Computed values

compound & system & functional & remark & result \\
\hline
TiN(100) (clean surface) & reaction Mo(cht)(CO)3 → Mo(cht)(CO)2* + CO* (Mo(cht)(CO)3 = tricarbonyl(cycloheptatriene)molybdenum) at a full inhibitor layer of butanethiol (bound by BuSH → C4H9S* + ½ H2; 5.6 per nm²), less one molecule per cell,, in-plane cell area 1.78 nm² & r2SCAN+rVV10 & not checked against measurements; from a constrained structure, not a true saddle; the reference layer relaxed to a lower form & TS energy relative to separated reactants 3.58 eV; activation barrier from the adsorbed state 4.16 eV; transition-state destabilization by the inhibitor (positive if raised), inhibited minus uninhibited surface at their respective best sites 4.64 eV \\
clean Ru(0001) & reaction [C4H9S]* + HfCp(OMe)3 → OMe* + [C4H9S]Hf(C5H5)(OMe)2 (HfCp(OMe)3 = (cyclopentadienyl)trimethoxohafnium) at a full inhibitor layer of butanethiol (bound by BuSH → C4H9S* + ½ H2; 5.7 per nm²), in-plane cell area 1.57 nm² & optB88-vdW//r2SCAN+rVV10 & not checked against measurements; from a constrained structure, not a true saddle & TS energy relative to separated reactants 6.13 eV; activation barrier from the adsorbed state 6.84 eV \\
SiOCH, modeled as methylated amorphous SiO$_{2}$ with 2.8 Si-CH$_{3}$ and 1.4 OH per nm² & reaction [C2H3O2]* + Ru(dmpd)2 → dmpd* + [C2H3O2]Ru(dmpd) (Ru(dmpd)2 = bis(2,4-dimethylpentadienyl)ruthenium) at a full inhibitor layer of acetic acid (bound by AcOH + OH* → C2H3O2* + H2O; 0.7 per nm²), in-plane cell area 1.45 nm² & ωB97M-V//r2SCAN+rVV10 & not checked against measurements; a higher saddle may lie on the way; a spectator ligand has slipped on or left its metal; from a constrained structure, not a true saddle; one patch of a glass that a learned potential made; the slab may have a lower form & TS energy relative to separated reactants 3.18 eV; activation barrier from the adsorbed state 3.89 eV \\
amorphous Al$_{2}$O$_{3}$ with 7.2 OH/nm² & reaction O-H* + MoOF4 → O-MoOF3* + HF at a full inhibitor layer of (dimethylamino)trimethylsilane (bound by SiMe3(NMe2) + H* → SiC3H9* + C2H7N; 2.7 per nm²), less one molecule per cell,, in-plane cell area 1.11 nm² & optB88-vdW//r2SCAN+rVV10 & not checked against measurements; one patch of a glass that a learned potential made; the slab has a lower form & TS energy relative to separated reactants -0.76 eV; activation barrier from the adsorbed state 0.70 eV; transition-state destabilization by the inhibitor (positive if raised), inhibited minus uninhibited surface at their respective best sites 0.45 eV; reaction energy with the products still adsorbed, referenced to the separated reactants -2.04 eV; reaction energy from the separated reactants to the separated products -1.02 eV \\
clean W(110) & reaction HfCp(NMe2)3 → Hf(C5H5)(NMe2)2* + NMe2* (HfCp(NMe2)3 = (cyclopentadienyl)tris(dimethylamido)hafnium) at a full inhibitor layer of butanoic acid (bound by nPrCOOH → C4H7O* + O* + ½ H2; 4.0 per nm²), in-plane cell area 1.48 nm² & rev-vdW-DF2//r2SCAN+rVV10 & not checked against measurements; from a constrained structure, not a true saddle & TS energy relative to separated reactants 2.62 eV; activation barrier from the adsorbed state 3.49 eV; transition-state destabilization by the inhibitor (positive if raised), inhibited minus uninhibited surface at their respective best sites 5.00 eV \\
hydrogen-free a-SiOC containing 9 at.% carbon (Si$_{42}$C$_{10}$O$_{64}$ cell) & reaction Si-O + HCl → Si-Cl + H-O of one molecule with one Si-O bond, one bond selected for low E$_{TS}$, r = 1.65 Å, θ(Si–O–Si) = 92°, nearest neighbors of attacked Si: 3 O and 1 C, of leaving O: 2 Si & r2SCAN on r2SCAN+rVV10 geometries & barely checked against measurements; the glass is a bond-switching model; probably about 0.2 eV too low, to judge by coupled cluster on molecules; the highest of 2 saddles & E(TS) − E(free molecule) − E(empty glass) 0.35 eV; transition-state energy above the molecule's lowest state beside the bond 0.65 eV \\
amorphous TiO$_{2}$ with 4.1 OH/nm² & reaction O-H* + Hf(NMe2)4 → O-Hf(NMe2)3* + HNMe2 (Hf(NMe2)4 = tetrakis(dimethylamido)hafnium) at a full inhibitor layer of trimethoxy(propyl)silane (bound by Si(nPr)(OMe)3 + H* → SiC5H13O2* + CH4O; 2.0 per nm²), in-plane cell area 1.46 nm² & HSE06-D3(BJ)//r2SCAN+rVV10 & not checked against measurements; from a constrained structure, not a true saddle; one patch of a glass that a learned potential made; other bonds change too; the top may be a constrained point on the way into the layer & TS energy relative to separated reactants -0.20 eV; activation barrier from the adsorbed state 0.77 eV; transition-state destabilization by the inhibitor (positive if raised), inhibited minus uninhibited surface at their respective best sites 2.13 eV \\
SiOₓ (amorphous, x = 1.5, cell formula Si$_{44}$O$_{66}$) & reaction Si-O + H2O → Si-OH + H-O of one molecule with one Si-O bond, one reaction site chosen for its low-lying saddle point, scissile bond 1.64 Å, target Si with a first shell of 3 O and 1 Si, leaving O shared by 2 Si at an angle of 141° & rev-vdW-DF2 on r2SCAN+rVV10 geometries & barely checked against measurements; the glass is a bond-switching model; probably about 0.2 eV too low, to judge by coupled cluster on molecules & E(TS) − E(free molecule) − E(empty glass) 0.39 eV; transition-state energy above the molecule's lowest state beside the bond 0.75 eV \\
amorphous Si3N4 with 4.3 NH2 and 4.3 NH per nm² & reaction N-H* + Ru(PhEt)(Et-chd) → N-Ru(Et-chd)(PhEt·H)* (Ru(PhEt)(Et-chd) = (1-ethyl-1,4-cyclohexadiene)(ethylbenzene)ruthenium) at a full inhibitor layer of acetic acid (bound by AcOH + NH2* → C2H3O2* + NH3; 4.3 per nm²), 1.16 nm² cell & r2SCAN+rVV10 & not checked against measurements; its edge-sharing tetrahedra may be unusually reactive; one patch of a glass that a learned potential made; the slab has a lower form & TS energy relative to separated reactants 2.31 eV; transition-state destabilization by the inhibitor (positive if raised), inhibited minus uninhibited surface at their respective best sites 1.34 eV; reaction energy with the products still adsorbed, referenced to the separated reactants 1.90 eV \\
amorphous HfO$_{2}$ with 6.7 OH/nm² & reaction [C6H13S]* + HfCp(NMe2)3 → NMe2* + [C6H13S]Hf(C5H5)(NMe2)2 (HfCp(NMe2)3 = (cyclopentadienyl)tris(dimethylamido)hafnium) at a full inhibitor layer of hexanethiol (bound by HexSH + OH* → C6H13S* + H2O; 4.2 per nm²), less one molecule per cell,, in-plane cell area 1.19 nm² & HSE06-D3(BJ)//r2SCAN+rVV10 & not checked against measurements; from a constrained structure, not a true saddle; one patch of a glass that a learned potential made & TS energy relative to separated reactants 0.77 eV; activation barrier from the adsorbed state 1.70 eV \\
amorphous Si2N2O & reaction Si-O + HCl → Si-Cl + H-O of one molecule with one Si-O bond, at one 1.63 Å bond picked for a low transition state, with the attacked Si bonded to 3 O and 1 N, and the leaving O to 2 Si at an angle of 122° to the bond & PBE0-D3(BJ) on r2SCAN+rVV10 geometries & barely checked against measurements; a learned potential made the glass; probably about 0.2 eV too low, to judge by coupled cluster on molecules; the attacked bond doesn't fully break & E(TS) − E(free molecule) − E(empty glass) 0.78 eV; transition-state energy above the molecule's lowest state beside the bond 0.86 eV \\
phosphosilicate glass (PSG) with P:Si = 1:8 (Si$_{32}$P$_{4}$O$_{74}$ model) & reaction P-O + H2O → P-OH + H-O of one molecule with one P-O bond, attack on P in one PO4 unit, breaking a representative 1.57 Å bond to the O that bridges 1 P and 1 Si at 132° & r2SCAN+rVV10 & barely checked against measurements; the glass is a bond-switching model; probably about 0.2 eV too low, to judge by coupled cluster on molecules; the highest of 2 saddles; the H passes by way of another atom; a higher saddle may lie on the way & E(TS) − E(free molecule) − E(empty glass) 1.47 eV; transition-state energy above the molecule's lowest state beside the bond 2.15 eV \\
Cu2O(100) with 5.6 bridging OH per nm² (a model of copper's native oxide) & reaction Hf(NMe2)4 → Hf(NMe2)3* + NMe2* (Hf(NMe2)4 = tetrakis(dimethylamido)hafnium) at a full inhibitor layer of 3-hexyne (bound by hexyne + H* → C6H11*; 2.8 per nm²), less one molecule per cell,, 1.43 nm² cell & rev-vdW-DF2//r2SCAN+rVV10 & not checked against measurements; an unconfirmed saddle & TS energy relative to separated reactants 0.46 eV; activation barrier from the adsorbed state 1.17 eV \\
clean Cu(111) & reaction Hf(NMe2)4 → Hf(NMe2)3* + NMe2* (Hf(NMe2)4 = tetrakis(dimethylamido)hafnium) at a full inhibitor layer of trichloro(propyl)silane (bound by Si(nPr)Cl3 → SiC3H7Cl2* + Cl*; 2.0 per nm²), in-plane cell area 1.48 nm² & optB88-vdW//r2SCAN+rVV10 & not checked against measurements; the inhibitors move aside, over an unknown barrier & TS energy relative to separated reactants -0.26 eV; activation barrier from the adsorbed state 0.67 eV; reaction energy with the products still adsorbed, referenced to the separated reactants -0.86 eV \\
(0001) surface of wurtzite CoO bearing 5.7 bridging OH groups per square nanometre, representing cobalt native oxide & reaction O-H* + Ru(EtCp)2 → O-Ru(EtCp)* + EtCpH (Ru(EtCp)2 = bis(ethylcyclopentadienyl)ruthenium) at a full inhibitor layer of butanethiol (bound by BuSH + OH* → C4H9S* + H2O; 5.7 per nm²), less one molecule per cell,, in-plane cell area 1.40 nm² & r2SCAN+rVV10 & not checked against measurements; a structure isn't fully relaxed; from a constrained structure, not a true saddle & TS energy relative to separated reactants 5.76 eV; activation barrier from the adsorbed state 6.37 eV; transition-state destabilization by the inhibitor (positive if raised), inhibited minus uninhibited surface at their respective best sites 4.93 eV \\
clean Si(001)-2x1 with its in-plane lattice constant changed by +3.0% & reaction SiH2Cl2(g) → SiH2Cl* + Cl* (dissociative adsorption; the two halves go to facing atoms of two dimer rows) at whichever two nearby dimer atoms give the lowest path (bare Si and bare Si), in-plane supercell area 2.51 nm² & rev-vdW-DF2//r2SCAN+rVV10 & r2SCAN+rVV10 missed its lab check on barriers; a bare dimer is flat rather than buckled in some state; a barrierless path may exist; on this stretched face a flat dimer may be lower & transition state energy with respect to the isolated reactants -0.37 eV; E$_{a}$,rev (from an intermediate) 1.57 eV \\
ZrO$_{2}$ glass & reaction Zr-O + H2O → Zr-OH + H-O of one molecule with one Zr-O bond, for one 1.99 Å Zr–O bond chosen for its low-energy transition state, attacked Zr coordinated by 6 O, leaving O by 2 Zr, Zr–O–Zr angle 119° & r2SCAN+rVV10 & barely checked against measurements; a learned potential made the glass; other bonds change too; probably about 0.2 eV too low, to judge by coupled cluster on molecules; the search is unsure in glasses with a metal; the attacked bond doesn't fully break & E(TS) − E(free molecule) − E(empty glass) -0.38 eV; transition-state energy above the molecule's lowest state beside the bond 0.16 eV \\
hydrogenated amorphous silicon carbonitride (SiCN:H) with 39% H (modelled as Si36N22C28H54) & reaction Si-CH3 + H2 → Si-H + CH4 of one molecule with one Si-CH3 bond, at one 1.85 Å bond picked for a low product, with the attacked Si bonded to 2 N and 2 C, and the leaving C to 3 H and 1 Si at angles of 108°, 110° and 114° to the bond & r2SCAN+rVV10 & barely checked against measurements; the glass is a bond-switching model; other bonds change too; probably about 0.2 eV too low, to judge by coupled cluster on molecules & E(TS) − E(free molecule) − E(empty glass) 2.78 eV; transition-state energy above the molecule's lowest state beside the bond 2.83 eV \\